initially clean amorphous HfO2 after adsorption of 2.5 HBr/nm², lateral cell area of 1.20 nm²
functional: rev-vdW-DF2//r2SCAN+rVV10
remark: a rebuilt layer, which a real surface needn't reach; one patch of a glass that a learned potential made
shift of the vacuum level from the unmodified surface (against the potential deep in the slab): 0.03 eV

HCl-modified hydroxylated α-quartz SiO2(0001), starting from 9.7 geminal silanols per nm² and adsorbing 5.6 HCl per nm², lateral cell area of 1.44 nm²
functional: rev-vdW-DF2//r2SCAN+rVV10
shift of the vacuum level from the unmodified surface (against the potential deep in the slab): 0.44 eV

Si(111):H (one H per top Si atom) after 0.9 nm⁻² of the H is displaced by I, lateral cell area of 1.15 nm²
functional: RPBE//r2SCAN+rVV10
remark: r2SCAN+rVV10 missed its lab check on level shifts
shift of the vacuum level from the unmodified surface (against the potential deep in the slab): 0.16 eV